First-principles data

Within scalar-relativistic PBE0, a single gas-phase pair of neutral Sc and Ta atoms (lowest-lying state found, central collision (b = 0), energy in the centre-of-mass frame) (remark: not checked against measurements) is found to have a distance of closest approach (at 300 eV) of 0.838 Å, a distance of closest approach (at 1000 eV) of 0.613 Å and a distance of closest approach (at 3000 eV) of 0.4378 Å.
Within ωB97X-D3(BJ), gaseous Ir(Me-amd)2⁺ (singlet, cation of: bis(N,N'-dimethylacetamidinato)iridium) (remark: a ground state's spin is unsure) is found to have a shortest Ir-N distance (center to ligand) of 1.915 Å, a longest Ir-N distance (center to ligand) of 2.049 Å, a smallest N-Ir-N angle of 65 degrees and a largest N-Ir-N angle of 180 degrees.
O vacancy with added S near the amorphous SiO<sub>2</sub>/amorphous InGaZnO<sub>4</sub> interface (model 2) (1.2 Å from interface 1 on the amorphous InGaZnO<sub>4</sub> side) was studied in hybrid DFT (HSE06) (remark: one site in one model; includes a wider rearrangement of the stack; not checked against measurements), where its binding energy (positive if bound) relative to a free S atom (charge 0 before and after) equals 5.01 eV.
A Ga atom (bonded to 5 O at 1.77 to 2.15 Å) in gallium zinc oxide (amorphous, 5 Ga per 1 Zn) (defect-free quenched configuration #1) was studied in r²SCAN with semicore states (remark: such values missed their lab check; a learned potential made the glass), where its quadrupole coupling C_Q of ⁷¹Ga equals 21.5 MHz.
O at the S position paired with a vacancy of S across the layer in a free-standing 2H-MoS<sub>2</sub> monolayer was studied in r²SCAN+rVV10 (remark: such values missed their lab check), where its transition level above valence band (+1/0) equals -0.13 eV, its transition level below conduction band (+1/0) equals 1.90 eV, its transition level relative to the vacuum level (+1/0) equals -6.29 eV, its transition level above valence band (0/-1) equals 1.58 eV, its transition level below conduction band (0/-1) equals 0.19 eV and its transition level relative to the vacuum level (0/-1) equals -4.58 eV.
Within DFT (r2SCAN), an O atom (bonded to 3 In and 1 Ga; 2.76 Å from the defect) at an O vacancy (charge 0; the missing O was bonded to 1 In and 2 Ga; nearest metals Ga at 2.0 Å, In at 2.1 Å, Ga at 2.3 Å, In at 2.4 Å and In at 3.2 Å) in indium gallium oxide (amorphous, 2 In per 1 Ga) (remark: not checked against measurements; a learned potential made the glass; with the core hole its sign may differ) is found to have an initial-state O 1s binding-energy shift (relative to its element's mean in the defect-free film) of 0.22 eV and an initial-state O 1s binding-energy shift (relative to the same atom without the defect) of 0.16 eV.
Within r²SCAN on HSE06 geometries, the vacancy-F pair (Vac<sub>Si</sub>–F<sub>C</sub>) in 4H-carborundum (4H polytype, charge -2, spin 1/2, on the hexagonal site of Si and the quasi-cubic site of C, about C1 symmetry, nucleus: F with 1 Si at 1.63 Å, part of the defect, 2.75 Å from the atom with the most spin) (remark: in a test radical the isotropic part was over 25% off the all-electron value) is found to have an isotropic ¹⁹F hyperfine coupling a of 36.8 MHz and an axial ¹⁹F hyperfine coupling b (A∥ = a + 2b) of 13.2 MHz.
The added Ir atom (originally bonded to 3 Ir) carrying 3 HCOO on Ir(111) carrying one adatom (1.59 nm² surface cell) was studied in r²SCAN+rVV10 (remark: a state may be metastable), where its Bader charge of the Ir atom equals 0.69 e, its total Bader charge of the ligands equals -1.63 e, its outward displacement of the Ir atom equals -0.11 Å, its length of the Ir atom's shortest bond to the surface equals 2.45 Å and its number of the Ir atom's remaining bonds to the surface equals 3.